First-principles data

AgCu2Al (Imm2), uniaxial [001] strain of -0.8%
functional: DFT (PBEsol)
remark: doubtful
energy relative to the unstrained cell: 0.337 meV/atom